formula; system; method; remark; net Bader charge of the adsorbate [e]; change in vacuum level on adsorption [eV]
CO2-adsorbed hydroxylated bixbyite In2O3 (111) surface, 3.4 bridging OH groups/nm²; associative (non-dissociative) adsorption at 0.56 nm⁻²; r2SCAN+rVV10; a bond of the surface opens; -0.25; 0.26